First-principles data

formula	case	functional	remark	summed spin population Σρ(Si) [electrons]	summed spin population Σρ(Sn) [electrons]	summed spin population Σρ(Te) [electrons]
Si	Sn–Te defect pair (Sn_{Si}–Te_{Si}), q = +1, S = 1/2, approximately C_3v symmetry	DFT-HSE06	probably depends on the cell's size	0.94	0.04	0.02